First-principles data

We ran DFT (r2SCAN) on interstitial H (charge 0; as H on metal; nearest metals Zn at 1.6 Å, In at 2.1 Å, Zn at 3.2 Å, In at 3.5 Å and Ga at 3.6 Å) in amorphous InGaZnO₄ with a low mass density of 4.75 g cm⁻³ (remark: not checked against measurements; a learned potential made the glass; the structure isn't a minimum in HSE06; this form is never the stable one in HSE06) and found that its standard deviation of the complete electron paramagnetic resonance line shape from hyperfine coupling to indium, gallium and hydrogen nuclei is 27.5 mT, its residual In, Ga and H hyperfine-induced ESR width without the dominant nucleus (SD of the full spectrum about its centre) is 11.3 mT and its participation ratio (PR) of the spin density as a fraction of a roughly 170-atom cell is 0.046.